r2SCAN+U predicts that MnAlW2O8 (Pc) has an electron density of states mass of 4.1 m_e, an effective density of conduction states at 300 K of 2.1e+20 per cm³, a distance to the next conduction band of its spin of 0.02 eV, a hole mass of 30 m_e, a hole density of states mass of 20 m_e and an effective density of valence states at 300 K of 2.2e+21 per cm³.
r²SCAN predicts that the Sr-Zn-Ga-Sn compound SrZnGa2Sn (Imm2) has a colour CIELAB (L*) of 79, a colour CIELAB (a*) of 4, a colour CIELAB (b*) of -4 and a colour CIELAB (C*) of 6.
r²SCAN predicts that AlV4C3 MAX phase (P63/mmc) has a colour CIELAB (L*) of 78, a colour CIELAB (a*) of 1, a colour CIELAB (b*) of 2 and a colour CIELAB (C*) of 2.
r²SCAN predicts that Ca4Ru6O19 (I23) has a mean electron effective mass of 3.90 electron masses.
r²SCAN predicts that BaThP2O8 (C2/c) has a shear modulus of 25.8 GPa, a Young's modulus of 69.5 GPa, a Poisson ratio of 0.35, a density of 5.71 g/cm³, a hydrostatic bulk modulus of 73.9 GPa and a universal anisotropy index of 2.1.
r²SCAN predicts that YMg2Al (P4/mmm) has a mean interband ε2 from 800 to 2500 nm of 28.
r²SCAN gives V6GeAs (Pm-3) a volume of 13.2 Å³ per atom.
r²SCAN predicts that copper silicide (Cu6Si) (R-3m) has a resistivity times mean free path along worst axis of 9.54 ×10⁻¹⁶ Ω m².
r²SCAN predicts that the Ba-Mg-Au compound BaMg6Au4 (P-6m2) has a states at the Fermi level of 0.49 per eV per atom.
r²SCAN predicts that AlZn2Pt2PdTi3 (Amm2) has an electrons per atom (filled shells, Zn 3d) of 9.9, a band centre from the Fermi level (filled shells, Zn 3d) of -7.44 eV, an electrons per atom (filled shells, Al 3p) of 2.5 and a band centre from the Fermi level (filled shells, Al 3p) of -3.43 eV.
r2SCAN+U predicts that Mn2OF2 (P1) has a net magnetic moment of 0.00 μB per atom.
r²SCAN predicts that the Sc-Rh-Ag-In compound ScRhAgIn (F-43m) has a colour CIELAB (L*) of 70, a colour CIELAB (a*) of 3, a colour CIELAB (b*) of -7 and a colour CIELAB (C*) of 7.
r²SCAN predicts that FrV2SbO8 (P-3) has an energy above hull of 0.0 meV/atom, a density of 4.43 g/cm³ and a formation energy with spin-orbit coupling of -2.248 eV/atom.
r²SCAN gives Ba3Cu3Si2 (R-3m) a states at the Fermi level per eV per atom of its element (Ba 5d) of 0.75, a states at the Fermi level per eV per atom of its element (Cu 3d) of 0.054 and a states at the Fermi level per eV per atom of its element (Si 3p) of 0.14.
r²SCAN predicts that Mg4Ni3Cu (P4/mmm) has an absorption of a small sphere in water (400 to 700 nm) of 19 μm²/μm³ and an absorption of a small sphere in water (700 to 1350 nm) of 5.0 μm²/μm³.
r²SCAN predicts that TiTaW14 (Cmmm) has a unscreened plasma energy of free electrons of 5.98 eV, a least unscreened plasma energy over polarisations of 5.83 eV, a plasmonic quality −ε1/ε2 at 633 nm of 0.06, a sunlight absorbed by an opaque piece of 37 %, a daylight through a 10 nm film of 19 % and a width of hyperbolic range of 0.00 eV.